Simulation summary

At the revPBE level, M'-type TaLuO4 (at 5 GPa) (remark: doubtful: it includes the strain energy of another functional's geometry) shows an enthalpy relative to the P-4m2 phase of -177.8 meV per atom.

According to GGA-PBE, TaAlO4 (C2/c, no. 15) (at 3 GPa) (remark: doubtful: it includes the strain energy of another functional's geometry) has an enthalpy relative to the P-4m2 phase of -141.7 meV per atom.